Calculations on a La vacancy defect in rhombohedral lanthanum aluminate (most stable geometry for each charge state) with HSE (remark: rough, as the host's stress is far from linear; the supercell may bias an open shell's anisotropy; it may have changed its form; not checked against measurements) yield a ΔE_form (+1% strain, uniaxial stress ∥ [100], q = -2, EF at VBM, most stable orientation) of -87 meV.